a Si dangling bond (backed by two Si and one O) near the interface of SiO2 on Si(001), 1.2 Å into the Si from interface 1, total charge 0, reaction: Si• + H2O → Si-OH + H; LC-ωPBE (remark: one path at one site in one model; the released atom ends up bonded, not free; an end point may not be fully relaxed; the path dips below its start; not checked against measurements); ΔE = E_final − E_initial -0.66 eV
a Si dangling bond (backed by two C and one N) near the interface of nitrided SiO2 on 4H-SiC(11-20), 0.6 Å into the 4H-SiC from interface 1, total charge 0, reaction: Si-H + NH3 → Si-NH2 + H2; HSE06 (remark: one path at one site in one model; not checked against measurements); ΔE = E_final − E_initial -0.64 eV